{"compound": "InAl2P2Sb", "space_group": "I-4m2", "system": "(100) surface, 8.2 Å film", "method": "HSE06", "calculated direct gap Eg,dir [eV]": 1.842}
{"compound": "hexagonal GaHf5Sb3", "space_group": "P63/mcm", "system": "substitutional tin impurity at the antimony site, 1 in 12", "method": "HSEsol", "electronic density of states near the Fermi level (within about 0.4 eV) [states/eV per atom]": 0.313}
{"compound": "LiYS2", "space_group": "I41/amd", "method": "HSE06", "E_form [eV per atom]": -2.06}
{"compound": "zinc tetracyanoborate", "system": "neutral carbon-on-nitrogen antisite (site 2 of 2) in a sheet, 19-atom cell", "method": "r2SCAN", "total magnetic moment per cell [Bohr magnetons]": 1, "highest spin magnetic moment among all atomic sites [Bohr magnetons]": 0.249}
{"compound": "hexagonal ZnNiLa", "space_group": "P-62m", "method": "r2SCAN", "E_form [eV per atom]": -0.37}
{"compound": "ScBiS2", "space_group": "C2/c", "method": "HSE06", "volume [Å^3/atom]": 24.6}
{"compound": "tetragonal SnPd4Mg5(110) slab", "space_group": "P4/mmm", "system": "6.6 Å film", "method": "r2SCAN", "avg. NN distance rNN [Å]": 2.734, "slab thickness between the outermost nuclei [Å]": 5.095, "separation of the closest pair of atoms [Å]": 2.591}
{"compound": "tetragonal Cu2Pd3Ni3Pt4", "space_group": "I4/mmm", "method": "PBEsol", "electronic density of states near the Fermi level (within about 0.4 eV) [states/eV per atom]": 1.362, "spin polarization ratio near the Fermi energy [%]": -28.40, "G_Hill [GPa]": 76.21, "Young's modulus (Voigt–Reuss–Hill average) [GPa]": 205.2, "highest phonon frequency at q = 0 for the cell used in the calculation [1/cm]": 248.3, "highest spin magnetic moment among all atomic sites [Bohr magnetons]": 0.801}
{"compound": "AuCu3Al2", "space_group": "I41/amd", "system": "(001) surface, 23.0 Å film", "method": "PET-OMat-S (machine-learned potential)", "surface energy σ [J m⁻²]": 1.52}
{"compound": "V6WMo", "space_group": "Amm2", "system": "neutral Mo vacancy, 32-atom cell, from the pure elements", "method": "PBEsol", "formation energy E_f [eV]": 3.59}
{"compound": "orthorhombic Pd3W(100) slab", "space_group": "Pmmn", "system": "6.8 Å film", "method": "rev-vdW-DF2", "remark": "doubtful: it includes the strain energy of another functional's geometry", "surface energy σ [J m⁻²]": 2.27}
{"compound": "monoclinic CdAuKS2(010) slab", "space_group": "P2/c", "system": "5.3 Å film", "method": "HSE06", "electron affinity χ [eV]": 2.40}
{"compound": "hexagonal Hf3C", "space_group": "P6322", "method": "rMS-RPBEl", "E_form [eV per atom]": -0.44}
{"compound": "BaMgLaBiO5", "space_group": "Imm2", "method": "HSE06", "theoretical density [g/cc]": 7.193, "avg. NN distance rNN [Å]": 2.269, "cell length a [Å]": 3.853, "unit cell dimension b [Å]": 5.974, "c lattice constant [Å]": 11.82, "mean interatomic distance between lanthanum and its 7 nearest neighbouring atoms [Å]": 2.474}
{"compound": "MnP-type platinum silicide", "system": "substitutional sodium impurity at the silicon site, 1 in 16", "method": "rev-vdW-DF2", "electronic density of states near the Fermi level (within about 0.4 eV) [states/eV per atom]": 0.231}
{"compound": "In7Al28As12S2Sb21", "space_group": "P1", "system": "far pair", "method": "BEEF-vdW", "remark": "doubtful: it includes the strain energy of another functional's geometry", "energy change ΔE on forming the pair from isolated defects [eV]": 0.262}
{"compound": "orthorhombic Au2SrSiSe4", "space_group": "I222", "method": "PET-OMAD-S (machine-learned potential)", "remark": "doubtful: it relaxed to a cell whose proportions differ from the given one's by over 8%; without LO-TO splitting", "maximum zone-center phonon frequency (no LO-TO splitting) [1/cm]": 399}
{"compound": "trigonal NiPt2PdGe2(11-20) slab", "space_group": "P3m1", "system": "8.0 Å film", "method": "PBEsol+DMFT", "maximum dynamically screened moment of a d shell in the paramagnetic state [Bohr magnetons]": 0.094, "max. instantaneous d moment [Bohr magnetons]": 0.987, "quasi-particle mass in units of the bare band mass": 1.142}
{"compound": "monoclinic Ni2YLaO5", "space_group": "Pm", "method": "r2SCAN", "Debye temperature ΘD from the average sound velocity [K]": 449.8}
{"compound": "Ni2GaGe2", "space_group": "Pmmn", "system": "(100) surface, 8.0 Å film", "method": "SG4", "calculated band gap Eg [eV]": 0.00}
{"compound": "tetragonal W4C3", "space_group": "I4/mmm", "system": "substitutional silicon impurity at the carbon site (site 2 of 2), 1 in 15", "method": "PBEsol", "substitution energy E_sub [eV]": 3.20}
{"compound": "tetragonal TiZrN2", "space_group": "I41/amd", "system": "neutral zirconium-on-titanium antisite, 32-atom cell, from the pure elements", "method": "PBEsol", "formation energy E_f [eV]": -0.08}
{"compound": "A15 trichromium silicide", "system": "substitutional tantalum impurity at the chromium site, 1 in 24", "method": "PBEsol", "electronic density of states near the Fermi level (within about 0.4 eV) [states/eV per atom]": 0.669}
{"compound": "tetragonal MnTiO4", "space_group": "I-4m2", "system": "substitutional iron impurity at the manganese site, 1 in 5", "method": "rSCAN", "total magnetic moment per cell [Bohr magnetons]": 16, "highest spin magnetic moment among all atomic sites [Bohr magnetons]": 3.308}